transition-state theory on rev-vdW-DF2 on r²SCAN+rVV10 geometries gives one Kr atom in Si₂₇C₁₈O₄₅H₅₄ model of porous organosilicate glass (SiCOH) with two methyls for every three silicon atoms (remark: not checked against measurements; the glass is a bond-switching model; uncertain by an order of magnitude or more; a real film may be far more permeable; in some cells what the saddle joins is unconfirmed, or a lower path may be missing, or the top is approximate, as no saddle converged) a log10 of the permeability coefficient in mol/(m·s·Pa) at infinite dilution and 25 °C, median over 5 simulation cells of -11.9, a log10 of the permeability coefficient in mol/(m·s·Pa) at infinite dilution and 200 °C, median over 5 simulation cells of -12.5 and a log10 of the permeability coefficient in mol/(m·s·Pa) at infinite dilution and 400 °C, median over 5 simulation cells of -12.8.
transition-state theory on r²SCAN+rVV10 gives one Xe atom in CH₂-bridged OSG (SiCOH) with CH₂ at 25% of the bridging sites (modeled as Si₃₂C₁₆O₄₈H₃₂) (bottleneck ring of one model cell (12 Si, 3 C, 9 O), center-to-nearest-atom distance 1.57 Å in the undisturbed glass, minimum contact distance 2.62 Å (Xe···H)) (remark: not checked against measurements; the glass is a bond-switching model; uncertain by an order of magnitude or more; a real film may be far more permeable) a log₁₀[P/(mol m⁻¹ s⁻¹ Pa⁻¹)] (that cell, dilute gas, 200 °C) of -23.6 and a log₁₀[P/(mol m⁻¹ s⁻¹ Pa⁻¹)] (that cell, dilute gas, 400 °C) of -20.8.
transition-state theory on r²SCAN+rVV10 gives one H2O molecule in amorphous SiOCN (hydrogen content 11 at.%, cell composition Si₄₀O₄₀N₁₈C₁₀H₁₄) (at one cell's bottleneck, in a ring of 9 Si, 2 C, 2 N and 5 O atoms, centred 2.24 Å from the nearest atom of the undisturbed glass, closest contact O to H 2.26 Å) (remark: not checked against measurements; the glass is a bond-switching model; for the intact gas, which may also react with the glass; uncertain by an order of magnitude or more; a real film may be far more permeable) a log₁₀[P/(mol m⁻¹ s⁻¹ Pa⁻¹)] (that cell, dilute gas, 200 °C) of -16.2 and a log₁₀[P/(mol m⁻¹ s⁻¹ Pa⁻¹)] (that cell, dilute gas, 400 °C) of -15.8.
transition-state theory on r²SCAN+rVV10 predicts that one Xe atom in amorphous carbon-doped silicon oxide (SiCOH) with a methyl/Si molar ratio of one third (represented by Si₃₀C₁₀O₅₅H₃₀) (at one supercell's bottleneck, with a closest Xe–H contact of 2.81 Å and its centre 1.5 Å from the nearest atom of the empty host) (remark: not checked against measurements; the glass is a bond-switching model; uncertain by an order of magnitude or more; a real film may be far more permeable) has a log₁₀[P/(mol m⁻¹ s⁻¹ Pa⁻¹)] (that cell, dilute gas, 25 °C) of -31.6, a log₁₀[P/(mol m⁻¹ s⁻¹ Pa⁻¹)] (that cell, dilute gas, 200 °C) of -25.2 and a log₁₀[P/(mol m⁻¹ s⁻¹ Pa⁻¹)] (that cell, dilute gas, 400 °C) of -22.0.
transition-state theory on r²SCAN+rVV10 predicts that one H2 molecule in hydrogenated amorphous silicon (a-Si:H) containing 10% hydrogen (H₁₂Si₁₀₈ supercell) (at one supercell's bottleneck, with a closest H–Si contact of 2.25 Å and its centre 2.23 Å from the nearest atom of the empty host) (remark: not checked against measurements; a learned potential made the glass; for the intact gas, which may also react with the glass; the gas only turns or shifts at the saddle; the barrier is only a lower bound for its path; uncertain by an order of magnitude or more; a real film may be far more permeable) has a log₁₀[P/(mol m⁻¹ s⁻¹ Pa⁻¹)] (that cell, dilute gas, 25 °C) of -37.6, a log₁₀[P/(mol m⁻¹ s⁻¹ Pa⁻¹)] (that cell, dilute gas, 200 °C) of -28.4 and a log₁₀[P/(mol m⁻¹ s⁻¹ Pa⁻¹)] (that cell, dilute gas, 400 °C) of -23.7.
transition-state theory on PBE0-D3(BJ) on r²SCAN+rVV10 geometries predicts that one NO molecule in FSG (SiOF) with 7 at.% F (modeled as Si₃₆F₈O₆₈) (remark: not checked against measurements; the glass is a bond-switching model; the search can miss sites where the gas takes an electron or reacts; uncertain by an order of magnitude or more; a real film may be far more permeable; in some cells a lower path may be missing) has a log10 of the permeability coefficient in mol/(m·s·Pa) at infinite dilution and 25 °C, median over 5 simulation cells of -24.1, a log10 of the permeability coefficient in mol/(m·s·Pa) at infinite dilution and 200 °C, median over 5 simulation cells of -20.8, a log10 of the permeability coefficient in mol/(m·s·Pa) at infinite dilution and 400 °C, median over 5 simulation cells of -19.0 and a log10 of the permeability coefficient in mol/(m·s·Pa) at infinite dilution and 900 °C, median over 5 simulation cells of -17.1.
transition-state theory on r²SCAN+rVV10 predicts that one CH4 molecule in hydrogenated a-SiCN containing 21 atom % H (Si₄₆N₃₂C₂₆H₂₈ supercell) (one cell's permeation bottleneck, inside a 10 Si/4 C/6 N ring, center 1.18 Å from the nearest original glass atom position, tightest contact 1.65 Å from H to H) (remark: not checked against measurements; the glass is a bond-switching model; for the intact gas, which may also react with the glass; uncertain by an order of magnitude or more; a real film may be far more permeable) has a log₁₀[P/(mol m⁻¹ s⁻¹ Pa⁻¹)] (that cell, dilute gas, 25 °C) of -67.1, a log₁₀[P/(mol m⁻¹ s⁻¹ Pa⁻¹)] (that cell, dilute gas, 200 °C) of -48.1 and a log₁₀[P/(mol m⁻¹ s⁻¹ Pa⁻¹)] (that cell, dilute gas, 400 °C) of -38.5.
transition-state theory on r²SCAN on r²SCAN+rVV10 geometries predicts that one HCl molecule in non-crystalline Si₄O₅N₂ (remark: not checked against measurements; a learned potential made the glass; for the intact gas, which may also react with the glass; uncertain by an order of magnitude or more; a real film may be far more permeable; in some cells a lower path may be missing, or the top is approximate, as no saddle converged) has a log10 of the permeability coefficient in mol/(m·s·Pa) at infinite dilution and 25 °C, median over 5 simulation cells of -68.6, a log10 of the permeability coefficient in mol/(m·s·Pa) at infinite dilution and 200 °C, median over 5 simulation cells of -49.1, a log10 of the permeability coefficient in mol/(m·s·Pa) at infinite dilution and 400 °C, median over 5 simulation cells of -39.2 and a log10 of the permeability coefficient in mol/(m·s·Pa) at infinite dilution and 900 °C, median over 5 simulation cells of -29.1.
transition-state theory on r²SCAN+rVV10 gives one N2 molecule in amorphous SiO2 (remark: a learned potential made the glass; uncertain by an order of magnitude or more) a log10 of the permeability coefficient in mol/(m·s·Pa) at infinite dilution and 200 °C, median over 5 simulation cells of -24.2, a log10 of the permeability coefficient in mol/(m·s·Pa) at infinite dilution and 400 °C, median over 5 simulation cells of -21.5 and a log10 of the permeability coefficient in mol/(m·s·Pa) at infinite dilution and 900 °C, median over 5 simulation cells of -18.6.
transition-state theory on PBE0-D3(BJ) on r²SCAN+rVV10 geometries gives one CO2 molecule in H-free amorphous silicon oxycarbide with 9 at.% C (Si₄₂C₁₀O₆₄ model) (remark: not checked against measurements; the glass is a bond-switching model; for the intact gas, which may also react with the glass; uncertain by an order of magnitude or more; a real film may be far more permeable; in some cells one of the path's saddles is unconfirmed, so the barrier may be too low) a log10 of the permeability coefficient in mol/(m·s·Pa) at infinite dilution and 200 °C, median over 5 simulation cells of -20.6, a log10 of the permeability coefficient in mol/(m·s·Pa) at infinite dilution and 400 °C, median over 5 simulation cells of -19.0 and a log10 of the permeability coefficient in mol/(m·s·Pa) at infinite dilution and 900 °C, median over 5 simulation cells of -17.3.
transition-state theory on r²SCAN+rVV10 gives one He atom in sp²-bonded amorphous phase of BN (bottleneck of one cell, ring = 7 B + 7 N, d(bottleneck center–nearest atom) = 2.01 Å in the unperturbed host, guest–host d_min = 2.16 Å for He···N) (remark: not checked against measurements; the glass is a bond-switching model; uncertain by an order of magnitude or more; a real film may be far more permeable) a log₁₀[P/(mol m⁻¹ s⁻¹ Pa⁻¹)] (that cell, dilute gas, 25 °C) of -32.0, a log₁₀[P/(mol m⁻¹ s⁻¹ Pa⁻¹)] (that cell, dilute gas, 200 °C) of -25.1 and a log₁₀[P/(mol m⁻¹ s⁻¹ Pa⁻¹)] (that cell, dilute gas, 400 °C) of -21.7.
transition-state theory on r²SCAN+rVV10 gives one NO molecule in non-crystalline SiC hydrogenated to 42 at.% H (cell formula Si₄₀C₄₄H₆₀) (at one supercell's bottleneck, with a closest N–H contact of 1.41 Å and its centre 1.58 Å from the nearest atom of the empty host) (remark: not checked against measurements; the glass is a bond-switching model; the search can miss sites where the gas takes an electron or reacts; for the intact gas, which may also react with the glass; what the saddle joins is unconfirmed; the gas is partly an ion, which semilocal DFT favours; the top is approximate, as no saddle converged; uncertain by an order of magnitude or more; a real film may be far more permeable) a log₁₀[P/(mol m⁻¹ s⁻¹ Pa⁻¹)] (that cell, dilute gas, 25 °C) of -25.5, a log₁₀[P/(mol m⁻¹ s⁻¹ Pa⁻¹)] (that cell, dilute gas, 200 °C) of -21.9 and a log₁₀[P/(mol m⁻¹ s⁻¹ Pa⁻¹)] (that cell, dilute gas, 400 °C) of -20.0.